First-principles data

At the r²SCAN level, MgZnO₂(Pmc21):Ge_Mg 12.5%, 2.6×10²¹ cm⁻³ (non-SOC calculation, ordered alloy host at its undoped r2SCAN lattice constants, periodic neutral impurity array) (remark: not checked against measurements; the host is distorted throughout the cell; the valence band edge is ill-defined) shows a calculated mean energy of the Ge s level in the gap (above the valence band edge) of 1.34 eV, a calculated bottom of the Ge s level in the gap (above the valence band edge) of 1.13 eV, a calculated top of the Ge s level in the gap (above the valence band edge) of 1.46 eV, a filling of the Ge s level in the gap of 100 % and a share on Ge of the Ge s level in the gap of 30 %.